crystal  system  method  remark  quadrupole coupling C_Q of ¹¹⁵In [MHz]  field-gradient asymmetry η
a-InGaZnO₄ at a low density of 4.75 g/cm³  In atom (bonded to 5 O; 2.49 Å from the defect) at an O vacancy (charge +2; the missing O was bonded to 3 In; nearest metals In at 2.3 Å, In at 2.5 Å, In at 2.7 Å, Ga at 3.2 Å and Ga at 3.6 Å)  r2SCAN  such values missed their lab check, which had only other elements; a learned potential made the glass  -226  0.84